Calculated properties

* Ni on the Cu site at the (101)[010] symmetric tilt grain boundary in θ-CuAl2, 1 solute atom per 0.92 nm²: r2SCAN (remark: not checked against measurements; a lower structure of the clean boundary exists) minimum segregation energy over all sites, relative to a substitutional site in bulk CuAl2 (negative if bound) -0.10 eV
* bare W(110) slab, C atom (in C6H6N; bonded to N and 2 C, and to W of the surface) of the adsorbed product of the step aniline → NHPh* + H* (aniline dissociates at a bond to H), adsorption density 0.88 nm⁻²: RPBE ΔSCF on r2SCAN+rVV10 geometries (remark: its lab check passed, but had no case like this; the product may have lower forms) C 1s binding energy (referenced to the Fermi level, calibrated to one measured line) 285.34 eV
* the aqueous cleavage of the Hf-O bond of Hf(OH)3-OSi(OH)3 (a cluster model of a silicate of Hf) by F⁻, 3 further explicit waters, etchant at 1 mol/L, a path on which the metal first binds the new group: r2SCAN-D4/SMD//B3LYP-D4 (remark: this method missed its lab check; the metal has fewer neighbors than in many solids, so may react far more easily than its film; the metal may hold too few waters; ωB97M-V's barriers on metals are below measured ones; forms with a further bridge, which can be much lower, were left out) activation free energy at 25 °C (largest rise from the reactants or any earlier minimum) 46.7 kJ/mol, log10 of the Eyring rate constant per bond (s⁻¹) at 25 °C and 1 M etchant 4.6
* amorphous Si3N4 with 4.3 NH2 and 4.3 NH per nm², surface N atom (bonded to 3 Si, and to Hf of the adsorbate; 2.1 Å below the adsorbate-free surface's top heavy atom) beside the adsorbed product of the step N-H* + HfCl4 → N-HfCl3* + HCl, coverage 0.86 per nm²: HSE06 ΔSCF on r2SCAN+rVV10 geometries (remark: its lab check passed, but had no case like this; one small patch, and a learned potential made the glass; the surface is metastable, as it has a lower form; the product may have lower forms) nitrogen 1s ionisation energy referred to the adsorbate-free surface's vacuum level after calibration against a single measured line 401.75 eV, N 1s binding energy shift relative to the substrate peak 0.68 eV